Computed values

With G0W0@r²SCAN, before the exciton, we obtain for SrHg3Ti4O12 (R3) a one-shot GW bandgap before subtracting the exciton binding energy of 2.81 eV.
Calculations on Ga2OF4 (P2_1/c) with r²SCAN yield a bulk modulus B of 100 GPa.
Calculations on Be4GeTe5 (P3m1) with HSEsol yield an E_form of -0.37 eV per atom.
With r²SCAN, we obtain for Rb3Na2Hg9 (Immm) a bulk modulus B of 17 GPa.
Calculations on C17H50Br (P1) (wavelength: 633, thickness: 10) with r²SCAN yield a 633 nm reflectivity contrast between light polarizations of 72 points.
Calculations on the Li2BeSnTe4 (101) surface (I-42m) with r²SCAN+rVV10 yield an E_surf of 0.44 J/m^2.
With r²SCAN, we obtain for Sc2ZrN3 (P63/mmc) a bulk modulus B of 228 GPa.
With Boltzmann equation in r²SCAN, we obtain for Au7InGa3Rh3O14 (R3) a lattice thermal conductivity anisotropy ratio κ_max/κ_min at 300 K (BTE, r2SCAN) of 1.62, a minimum principal component of κ_ph(300 K) from the BTE at the r²SCAN level of 12.20 W/(m K), a mean relative spectral width of the phonon modes at 300 K from Boltzmann transport theory at the r²SCAN level of 0.99 %, an average lattice thermal conductivity at 300 K from the Boltzmann transport equation with r2SCAN of 14.72 W/(m K) and an average lattice thermal conductivity at 300 K for a grain size of 50 nm (r2SCAN) of 5.3 W/(m K).
Calculations on HoAu (Cmcm) with linear response in r²SCAN yield a r2SCAN electron-phonon coupling strength of 0.39.
With r²SCAN, we obtain for the BaRe2Si2 (111) surface (Fddd) an electron work function of 2.79 eV.
With r²SCAN, we obtain for Li2Ca6Sc4O11 (R3m) (wavelength: 555, thickness: 200) an a* of 18, a CIE b* of 3, a CIELAB chroma C*_ab of 18, a fraction of incident solar radiation absorbed by a flat surface of 79 %, a daylight transmittance at a film thickness of 200 nm of 14 % and a width of the spectral range with hyperbolic behavior of 0.21 eV.
Calculations on In3S4 (Fd-3m) (compare: mixture) with LDA against the same mixture relaxed again yield a LDA energy relative to the mixture of competing phases of 40 meV/atom.